Compound & Symmetry & System & experiment & Functional & Remark & Result \\
\hline
Ta-Nb-Zn compound TaNb3Zn4 & I4mm, #107 & - & - & SevenNet-0 (machine-learned potential) & doubtful: it relaxed to a cell whose proportions differ from the given one's by over 8% & Γ-point frequency of the computational cell's topmost phonon branch 177.2 cm^-1 \\
LaAgOSe(100) surface & P4/nmm, #129 & 8.2 Å film & - & GGA-PBEsol & - & computed bandgap 0.98 eV \\
Zn3Mo2O9 & P21/m & Ge substituting for Zn (site 2 of 3), 1 in 6 & - & HSE06 hybrid DFT & - & computed largest energy gap near the Fermi level 3.350 eV; computed ε(lowest unoccupied) − ε(highest occupied) 3.350 eV \\
gold bismuth telluride AuBi2Te & R-3m, #166 & neutral point defect V_Te, 28-atom cell & - & r2SCAN meta-GGA & - & average outward displacement of the defect's nearest neighbors -0.433 Å; maximum host-atom displacement 0.762 Å \\
Ti-Nb-Mo compound TiNbMo4 & Cmmm, #65 & (100) surface, 8.9 Å film & - & r2SCAN meta-GGA & - & computed bandgap 0.00 eV \\
Ga2NP & P1, #1 & point defect S_P (site 2 of 2), 1 in 8 & - & DFT-LDA & doubtful: it includes the strain energy of another functional's geometry & substitutional energy -0.39 eV \\
hafnium titanium vanadium oxide HfTi2VO8 & Cm, #8 & point defect N_O (site 2 of 8), 1 in 32 & - & r2SCAN+D3(BJ)-ATM & - & net μ_spin per cell 3 Bohr magnetons; largest atomic spin magnetic moment 0.778 Bohr magnetons \\
Ga5P4Sb(100) surface & I-4, #82 & 4.4 Å film & - & HSE12s+SOC & - & E_vac − E_F 4.43 eV \\
Mg-Rh-Zn compound MgRh2Zn3 & P21/m, #11 & (010) surface, 8.1 Å film & - & GGA-PBEsol & - & γ_surf 1.66 J m-2 \\
Y2H2ClI3 & P3m1, #156 & neutral point defect I_Cl, 32-atom cell, from the pure elements & - & DFT-LDA & doubtful: it includes the strain energy of another functional's geometry & defect formation energy 0.66 eV \\
CrNi14Ga & P4/mmm & neutral Ga-on-Ni antisite (site 3 of 5), 32-atom cell & - & GAM & - & density of states within about 0.4 eV of the Fermi energy 1.369 states/eV per atom; spin polarization near the Fermi level -38.00 %; net μ_spin per cell 16.17 Bohr magnetons; largest atomic spin magnetic moment 2.551 Bohr magnetons \\
Ag2TeSe4 & Pbam & Ta substituting for Te, 1 in 4 & - & r2SCAN+rVV10 & - & density of states within about 0.4 eV of the Fermi energy 0.458 states/eV per atom \\
Y-Sc compound Y3Sc2 & - & (001)-cut slab, about 8 Å thick ({11-21} on the underlying hexagonal axes), with La for the outermost Sc & - & HSE06 hybrid DFT & - & E_vac − E_F 2.79 eV \\
Na2MnTeO6 & R3, #146 & vanadium-for-Mn substitution, 1 in 4 & - & HSE06 hybrid DFT & doubtful: it includes the strain energy of another functional's geometry & substitutional energy -2.86 eV \\
tantalum tungsten nitride TaWN2 & Cmc21, #36 & point defect Hf_Ta, 1 in 8 & - & r2SCAN+rVV10+SOC & - & density of states within about 0.4 eV of the Fermi energy 0.364 states/eV per atom \\
La2Sc4Ge3O2(101) surface & I4/mmm, #139 & 8.4 Å film & - & HSE06 hybrid DFT & - & density of states within about 0.2 eV of the Fermi energy 0.363 states/eV per atom \\
SrNi2Si2N & I4/mmm, #139 & - & - & PET-OMat-S (machine-learned potential) & - & mean atomic volume 14.7 A^3/atom \\
BiSeI & P21/m & sheet, 2 layers & bulk BiSeI (SbSI type, Pnma): band gap 1.32 eV & r2SCAN+D3(BJ) & - & computed bandgap 1.77 eV \\
ullmannite-type IrBiSe & - & point defect Pb_Bi, 1 in 8 & - & HSE06 hybrid DFT & doubtful: it includes the strain energy of another functional's geometry & substitutional energy 0.99 eV \\
chromium manganese oxide Cr3Mn3O8 & C2/m, #12 & point defect Ta_Cr (site 1 of 2), 1 in 6 & - & r2SCAN meta-GGA & not the ground state & unit cell dimension a 10.43 Å; cell parameter along the b axis 6.021 Å; unit cell dimension c 6.177 Å; average nearest-neighbor distance at the 6-coordinate dopant site 1.999 Å; ΔV/V (per-atom volumes) 4.708 % \\
RaSr2S3 & P-3m1 & (10-10) surface, 11.3 Å film & - & HSE06 hybrid DFT & - & computed bandgap 1.39 eV \\
Co-Pt-Cu compound Co3Pt4Cu & P4/mmm, #123 & (110) surface, 3.8 Å film & - & optB88-vdW & doubtful: it includes the strain energy of another functional's geometry & γ_surf 2.39 J m-2 \\
SnPtO4 & P2/m & neutral Sn vacancy, 24-atom cell & - & r2SCAN meta-GGA & - & largest atomic spin magnetic moment 0.379 Bohr magnetons \\
Fe-Pd-Ni compound Fe4PdNi5 & Pmmm, #47 & (110) surface, 6.1 Å film & - & HSE03 & - & net spin moment 1.69 μB per atom \\